Calculated properties

The reaction N-H* + ZrCp(NMe2)3 → N-Zr(NMe2)3* + CpH (ZrCp(NMe2)3 = (cyclopentadienyl)tris(dimethylamido)zirconium) on amorphous Si3N4 with 4.3 NH2 and 4.3 NH per nm² (1.16 nm² cell) was studied in ωB97M-V//r2SCAN+rVV10 (remark: r2SCAN+rVV10 missed its lab check on barriers; its edge-sharing tetrahedra may be unusually reactive; one patch of a glass that a learned potential made; the slab has a lower form), where its reaction barrier from the adsorbed state equals 1.76 eV and its E_TS relative to the separated reactants equals 0.54 eV.
The reaction O-H* + SiMe3(OEt) → O-SiMe3* + EtOH (first ligand exchange) on amorphous SiO2 surface with an OH density of 4.1 nm⁻² (1.45 nm² cell) was studied in RPBE//r2SCAN+rVV10 (remark: r2SCAN+rVV10 missed its lab check on barriers; one patch of a glass that a learned potential made), where its energy barrier measured from the adsorbed state equals 1.69 eV, its E_TS relative to separated reactants equals 1.55 eV and its E_b,rev referenced to the adsorbed products equals 1.69 eV.
The reaction Ru(EtCp)(dmpd) → C14H19Ru* + H* (by C-H scission; Ru(EtCp)(dmpd) = (2,4-dimethylpentadienyl)(ethylcyclopentadienyl)ruthenium) on clean (111) surface of copper (0.88 nm² cell) was studied in rev-vdW-DF2//r2SCAN+rVV10 (remark: r2SCAN+rVV10 missed its lab check on barriers; crowded by its periodic images), where its reaction barrier from the adsorbed state equals 1.23 eV and its E_TS relative to the separated reactants equals 0.33 eV.
Within rev-vdW-DF2//r2SCAN+rVV10, the ligand transfer F* + Zn(CH3)2 → CH3* + ZnF(CH3), which hands CH3 to a top Hf atom (originally bonded to 5 F and 3 O) on fluorinated (-111) surface of monoclinic HfO2 with 18.3 F atoms per nm² (1.31 nm² cell) (remark: r2SCAN+rVV10 missed its lab check on barriers; a lower path may exist; the starting site has a lower form; the surface is metastable, as it has a lower form) is found to have an energy barrier from the adsorbed state of 0.87 eV, a transition state energy with respect to the separated reactants of 0.57 eV, a reverse barrier height referenced to the adsorbed products of 0.89 eV and an overall barrier including desorption (largest rise from any state to a later one) of 1.52 eV.
Within rev-vdW-DF2//r2SCAN+rVV10, the reaction AsH3(g) → AsH2* + H* (dissociative adsorption) at two bonded surface atoms (bare Ge and bare Ge) on otherwise hydrogen-terminated Ge(110) surface (1.36 nm² cell) (remark: r2SCAN+rVV10 missed its lab check on barriers) is found to have an energy barrier measured from the adsorbed state of 0.70 eV, an E_TS relative to separated reactants of 0.23 eV and an activation energy for the back reaction of 1.63 eV.
Within HSE06-D3(BJ)//r2SCAN+rVV10 with a ωB97M-V cluster correction, the reaction Si2H6(g) → SiH3* + SiH3* (dissociative adsorption; SiH3 goes to the Ge atom and SiH3 to the Sn atom) at the two atoms of one dimer (bare Ge and bare Sn) on otherwise H-covered Ge(001)-2×1 (2.56 nm² cell) (remark: r2SCAN+rVV10 missed its lab check on barriers) is found to have an energy barrier measured from the adsorbed state of 0.36 eV, an E_TS relative to separated reactants of -0.20 eV, an activation energy for the back reaction of 1.80 eV and a maximum uphill energy along the reaction pathway, from any state to any later one of 0.36 eV.
Within HSE06-D3(BJ)//r2SCAN+rVV10, the reaction SiH4(g) → SiH3* + H* (dissociative adsorption) at two bonded surface atoms (bare Ge and bare Ge) on otherwise hydrogen-terminated Si(110) surface (1.25 nm² cell) (remark: r2SCAN+rVV10 missed its lab check on barriers) is found to have an energy barrier measured from the adsorbed state of 0.74 eV, an E_TS relative to separated reactants of 0.31 eV, an activation energy for the back reaction of 2.16 eV and a maximum uphill energy along the reaction pathway, from any state to any later one of 0.74 eV.
Within ωB97M-V//r2SCAN+rVV10, the reaction Si-H* + SiMe3Cl → Si-SiMe3* + HCl (ligand exchange on a hydrogen-ended surface) on H-terminated Si(100)-(2×1) with one H per dimer atom (1.18 nm² cell) (remark: not checked against measurements) is found to have an energy barrier measured from the adsorbed state of 2.07 eV, an E_TS relative to separated reactants of 1.67 eV, an E_b,rev referenced to the adsorbed products of 0.92 eV and an overall energy barrier including desorption (largest rise from any state to a later one) of 2.07 eV.
The reaction C6H6 → C6H5* + H* (by C-H scission, on the surface's metal atoms) on bare TiN(100) (1.16 nm² cell) was studied in r2SCAN+rVV10 (remark: this method missed its lab check on barriers; its electronic state is in doubt), where its reaction barrier from the adsorbed state equals 1.88 eV and its E_TS relative to the separated reactants equals 1.09 eV.
Within PBE0-D3(BJ) on r2SCAN+rVV10 geometries, the reaction Si-CH3 + HBr → Si-Br + CH4 of one molecule with one Si-CH3 bond in organosilicate glass (SiCOH) with CH3/Si = 2/3 (Si27C18O45H54 model) (at the bond with the lowest transition state found) (remark: barely checked against measurements; the glass is a bond-switching model; probably about 0.2 eV too low, to judge by coupled cluster on molecules) is found to have a barrier height from the molecule's lowest-energy configuration adjacent to the bond of 1.59 eV.
The reaction MoOCl4 → MoOCl3* + Cl* on Cu2O(100) with 5.6×10¹⁴ cm⁻² bridging OH (copper native oxide model) (1.43 nm² cell) was studied in r2SCAN+rVV10 (remark: this method missed its lab check on barriers; a spin crossing wasn't calculated; an electron probably moves on adsorption), where its reaction barrier from the adsorbed state equals 0.55 eV.
Within RPBE//r2SCAN+rVV10, the reaction Ti(NMe2)3* → Ti(NMe2)2* + NMe2* (further dissociation; following Ti(NMe2)4 → Ti(NMe2)3* + NMe2*; the grafted Ti is bonded to three Ru of the surface) on bare Ru(0001) (1.01 nm² cell) (remark: not checked against measurements) is found to have an energy barrier of 0.70 eV and an activation energy for the back reaction of 0.14 eV.
Within optB88-vdW//r2SCAN+rVV10, the reaction SiMe2(nOct)(NMe2) → SiMe2(nOct)* + NMe2* (SiMe2(nOct)(NMe2) = (dimethylamino)dimethyl(octyl)silane) on bare W(110) (1.48 nm² cell) (remark: r2SCAN+rVV10 missed its lab check on barriers; a lower path may exist; crowded by its periodic images) is found to have a reaction barrier from the adsorbed state of 0.96 eV and an E_TS relative to the separated reactants of -1.10 eV.
The reaction O-H* + O-HfCl3* → (O)2HfCl2* + HCl (later ligand exchange; following O-H* + HfCl4 → O-HfCl3* + HCl; the grafted Hf is bonded to two O and one OH of the surface) on hydroxylated monoclinic ZrO2(-111), with 4.5 bridging OH per nm² (1.33 nm² cell) was studied in RPBE//r2SCAN+rVV10 (remark: r2SCAN+rVV10 missed its lab check on barriers; the saddle may be that of another motion), where its energy barrier equals 1.53 eV, its E_b,rev referenced to the adsorbed products equals 0.16 eV and its overall energy barrier including desorption (largest rise from any state to a later one) equals 1.65 eV.
Within rev-vdW-DF2//r2SCAN+rVV10, the reaction SiH3* + H* → SiH2* + H2(g) (elimination from an adsorbed fragment; the group's H leaves with the other site's H, and its Si atom bonds to that site) at an atom of a step's edge and the lower terrace's nearest (C-SiH3 and Si-H) on 4H-SiC(0001) with bilayer-height steps and H termination away from the reaction site (2.62 nm² cell) (remark: not checked against measurements; a lower path may exist) is found to have a forward barrier from the beginning of the reaction path of 2.73 eV and an E_b,rev referenced to the adsorbed products of 2.16 eV.
The ligand transfer F* + SiCl3(CH3) → Cl* + SiFCl2(CH3), which hands Cl to a top Zn atom (originally bonded to 4 F and 1 O) on fluorinated wurtzite ZnO(10-10), with 11.9 F per nm² (1.34 nm² cell) was studied in HSE06-D3(BJ)//r2SCAN+rVV10 (remark: r2SCAN+rVV10 missed its lab check on barriers; the surface is metastable, as it has a lower form), where its energy barrier from the adsorbed state equals 0.61 eV, its transition state energy with respect to the separated reactants equals 0.00 eV, its reverse barrier height referenced to the adsorbed products equals 0.99 eV and its overall barrier including desorption (largest rise from any state to a later one) equals 0.61 eV.
Within optB88-vdW//r2SCAN+rVV10, the reaction C5HF6O2* + H2 → Hhfac + H* at a full inhibitor layer of hexafluoroacetylacetone (enol) (bound by Hhfac → C5HO2F6* + ½ H2; 2.6 per nm²) on bare Mo(110) (1.54 nm² cell) (remark: r2SCAN+rVV10 missed its lab check on layers' densities and losses) is found to have a reaction barrier from the adsorbed state of 1.32 eV, an E_TS relative to the separated reactants of 1.02 eV, a largest local barrier along the path, from an on-path minimum of 2.12 eV, a reaction energy from the separated reactants to the adsorbed products of 0.05 eV, an energy of the separated products relative to the separated reactants of 2.83 eV and a desorption energy E_des of the gas-phase product of 2.78 eV.
The reaction Ga(C2H5)3(g) → Ga(C2H5)2* + C2H5* (dissociative adsorption; Ga(C2H5)2 goes to the P atom and C2H5 to the In atom) at two top atoms that surface each other across a trough (bare In and bare P) on adsorbate-free InP(110) (1.47 nm² cell) was studied in r2SCAN+rVV10 (remark: this method missed its lab check on barriers), where its energy barrier measured from the adsorbed state equals 0.16 eV, its E_TS relative to separated reactants equals -1.40 eV and its activation energy for the back reaction equals 0.05 eV.
Within RPBE//r2SCAN+rVV10, the etch step SF6(g) → 2 F (each on 1 Si) + SF4 (on 1 Ni), where the SF4 is held only through its F, with no bond from its S to the surface (SF6 breaking its S-F bond) on NiSi (bare (010) surface, Pnma, b = shortest axis) (1.13 nm² cell) (remark: not checked against measurements; a structure isn't fully relaxed; the surface is metastable, as it has a lower form) is found to have an energy barrier from the adsorbed state of 0.28 eV, a transition state energy with respect to the separated reactants of 0.43 eV, an energy barrier for the back reaction of 4.95 eV and an effective activation energy E_a,eff (largest uphill climb from any state to a later one) of 0.43 eV.
The ligand transfer Cl* + HCOOH → HCOO* + HCl, which hands HCOO to a top Zn atom (originally bonded to 4 Cl) on δ-phase ZnCl2(100) (1.82 nm² cell) was studied in rev-vdW-DF2//r2SCAN+rVV10 (remark: r2SCAN+rVV10 missed its lab check on barriers; a lower path may exist), where its energy barrier from the adsorbed state equals 1.09 eV, its transition state energy with respect to the separated reactants equals 0.73 eV, its reverse barrier height referenced to the adsorbed products equals 0.71 eV and its overall barrier including desorption (largest rise from any state to a later one) equals 1.09 eV.
Within r2SCAN+rVV10, the ligand transfer F* + BCl3 → Cl* + BFCl2, which hands Cl to a top Al atom (originally bonded to 2 O and 2 F) on am-Al2O3 with 7.2 F per nm² of surface (1.11 nm² cell) (remark: this method missed its lab check on barriers; a barrierless path may exist; a lower path may exist; one patch of a glass that a learned potential made; the surface is metastable, as it has a lower form) is found to have an energy barrier from the adsorbed state of 0.22 eV, a transition state energy with respect to the separated reactants of -0.30 eV, a reverse barrier height referenced to the adsorbed products of 0.56 eV and an overall barrier including desorption (largest rise from any state to a later one) of 0.49 eV.
The reaction O-TiCl3* + H2O → O-TiCl2(OH)* + HCl (co-reactant's ligand exchange; following O-H* + TiCl4 → O-TiCl3* + HCl; the grafted Ti is bonded to one O and one OH of the surface) on amorphous InGaZnO4 surface with an OH density of 6.9 nm⁻² (1.16 nm² cell) was studied in RPBE//r2SCAN+rVV10 (remark: r2SCAN+rVV10 missed its lab check on barriers; one patch of a glass that a learned potential made), where its energy barrier measured from the adsorbed state equals 0.29 eV, its E_TS relative to separated reactants equals 0.30 eV, its E_b,rev referenced to the adsorbed products equals 0.14 eV and its overall energy barrier including desorption (largest rise from any state to a later one) equals 0.55 eV.
The reaction Te (adatom) + Si (top layer) → Te (top layer) + Si (adatom) (an adatom's exchange into the top layer) on clean Si(001)-2x1 with its in-plane lattice constant changed by −1.5% (2.29 nm² cell) was studied in r2SCAN+rVV10 (remark: not checked against measurements), where its energy barrier equals 1.93 eV and its activation energy for the back reaction equals 1.13 eV.
Within HSE06-D3(BJ)//r2SCAN+rVV10, the reaction Hf(NMe2)4 → Hf(NMe2)3* + NMe2* (Hf(NMe2)4 = tetrakis(dimethylamido)hafnium) on amorphous WO3 with 4.1 OH per nm² (a model of tungsten's native oxide) (1.46 nm² cell) (remark: r2SCAN+rVV10 missed its lab check on barriers; a lower path may exist; one patch of a glass that a learned potential made) is found to have a reaction barrier from the adsorbed state of 0.06 eV and an E_TS relative to the separated reactants of -1.61 eV.